Calculated properties

With r2SCAN+SOC, we obtain for HfZrAuAg(110) (space group #99) (film thickness 7.3 Å) a WF of 4.27 eV.
Calculations on SrIrZn₂(112̄0) (space group #166) (film thickness 10.7 Å) with DFT-PBEsol yield a WF of 3.66 eV.
Calculations on the (100) surface of AgIn (space group P21/m) (13.0 Å film) with DFT-r2SCAN yield a WF of 4.04 eV.
With DFT-r2SCAN, we obtain for the (110) surface of Ca2Pd3 (space group Cmce) (4.7 Å film) a WF of 3.61 eV.
Calculations on a thin (112̄0)-oriented layer of NiSn (around 14 angstroms thick, outermost tin swapped out for germanium) with DFT-r2SCAN yield a WF of 4.62 eV.
Calculations on the (010) surface of NiCu2Al2 (space group Cm) (7.1 Å film) with vdW-DF3-opt2 yield a WF of 4.65 eV.
Calculations on Mo₂As₃(001) (space group #11) (film thickness 8.6 Å) with DFT-r2SCAN yield a WF of 4.90 eV.
With HISS, we obtain for VMo₆(0001) (space group #166) (film thickness 6.3 Å) a WF of 3.92 eV.
With DFT (LDA), we obtain for Zr₃Se₄(001) (space group #12) (film thickness 11.8 Å) a WF of 4.85 eV.
With DFT-HSE06, we obtain for a neutral vacancy on the sulfur sublattice (VS) (next to 1 Ta and 2 W) in a sheet of TaW₂SnS₈ (36-atom supercell) a WF of 6.15 eV.
With r2SCAN+D3(BJ)-ATM, we obtain for the (10-10) surface of YZn2Ga (space group P63/mmc) (11.1 Å film) a WF of 3.10 eV.
Calculations on Nb₂WMoC₄(112̄0) (space group #156) (film thickness 4.4 Å) with DFT-PBEsol yield a WF of 4.10 eV.
With DFT-r2SCAN, we obtain for a thin (110)-oriented layer of Ti₂MoAl (around 14 angstroms thick, outermost titanium swapped out for niobium) a WF of 4.90 eV.
With DFT-PBEsol, we obtain for hexagonal close-packed Ti(101̄1) (film thickness 6.6 Å) a WF of 4.02 eV. Measurements on Ti (P63/mmc) find a work function of 4.14 eV (contact potential).
With TASK, we obtain for SrPtZn(101̄0) (space group #189) (film thickness 12.5 Å) a WF of 1.35 eV.
With TASK, we obtain for the (110) surface of Ti3MoSi4 (space group Cmc21) (11.7 Å film) a WF of 4.49 eV.
With DFT-r2SCAN, we obtain for Sc₆PtTe₂(101̄0) (space group #189) (film thickness 20.1 Å) a WF of 3.34 eV.
With DFT-r2SCAN, we obtain for the (10-10) surface of V2FePt6 (space group P-62m) (6.4 Å film) (remark: not the ground state) a WF of 5.04 eV.
With vdW-DF3-opt2, we obtain for L12 AuCu₃(311) (space group #221) (film thickness 5.6 Å) a WF of 5.02 eV.
With DFT-HSE06, we obtain for Ta₂PtPd₄(100) (space group #12) (film thickness 8.9 Å) a WF of 4.56 eV.
With DFT (LDA), we obtain for an atomically thin sheet of Sc₂PTe₂ (space group #166) (N = 3 layers) a WF of 5.68 eV.
Calculations on AuCu₈(100) (space group #139) (film thickness 11.6 Å) with r2SCAN+SOC yield a WF of 4.34 eV.
With DFT-HSE06, we obtain for a thin (110)-oriented layer of Ca₄Al₂N (thickness t ≈ 8 Å (ordered-cell indices), Mg substitution at the outermost Ca sites) a WF of 3.40 eV.
With DFT-HSE06, we obtain for a thin (010)-oriented layer of Hf₄O (around 14 angstroms thick, outermost hafnium swapped out for zirconium) a WF of 3.26 eV.
Calculations on Ti₄CuBi₂(101) (space group #140) (film thickness 6.5 Å) with DFT-PBEsol yield a WF of 3.89 eV.
Calculations on YbNiGa(001) (space group #62) (film thickness 11.0 Å) with HSEsol yield a WF of 2.61 eV.
With DFT-HSE06, we obtain for IrRhGe₄(110) (space group #141) (film thickness 4.2 Å) a WF of 4.78 eV.
Calculations on a neutral sulfur antisite on the tin site (SSn) in a sheet of NbSn₂S₆ (27-atom supercell) with optB88-vdW (remark: doubtful) yield a WF of 5.94 eV.
Calculations on the (0001) surface of VSn2 (space group P6422) (7.3 Å film) with HSEsol (remark: doubtful) yield a WF of 4.30 eV.
With DFT-HSE06, we obtain for B19′ NiTi(001) (film thickness 18.6 Å) a WF of 4.07 eV.
With r2SCAN+D3(BJ), we obtain for Ba₂NF(101̄0) (space group #166) (film thickness 8.0 Å) a WF of 1.76 eV.
Calculations on the (100) surface of TiPd2Au4 (space group C2/m) (9.0 Å film) with DFT-r2SCAN yield a WF of 4.89 eV.